DFT results

compound, system, method, remark, "log10 k for the surface reaction of the adsorbed reactant (k in s⁻¹, 800 °C)", "log10 k for the surface reaction of the adsorbed reactant (k in s⁻¹, 1000 °C)"
H-covered Si(001)-2×1, "reaction GeH3SiH3(g) + H* → GeH3* + SiH4(g) (exchange with a surface group; the molecule's Ge atom gives one of its own H atoms to the leaving group, and takes the surface's) at a surface Si atom, 2.36 nm² cell", transition-state theory on HSE06-D3(BJ)//r²SCAN+rVV10 with a ωB97M-V cluster correction, not checked against measurements, 5.3, 6.5